[r²SCAN] CdFeC2O6 (R-3), B substituting for C, 1 in 8: total magnetization of the cell = 17 μ_B, max. atomic spin moment m_s = 3.821 μ_B
[PBEsol+D3(BJ)] Ba3Sn2O7 (P2/m, #10), Na at the Ba position (8-fold site), substituted fraction x = 1/6: total magnetization of the cell = 0.997 μ_B, max. atomic spin moment m_s = 0.198 μ_B
[GGA-PBEsol] rhombohedral BiFeO3 (R3c), Cl substituting for O, 1 in 18 (remark: doubtful): total magnetization of the cell = 0.349 μ_B, max. atomic spin moment m_s = 3.515 μ_B
[r²SCAN] LiInSi2O6 pyroxene, Sn at the In position, substituted fraction x = 1/4: total magnetization of the cell = 1 μ_B, max. atomic spin moment m_s = 0.229 μ_B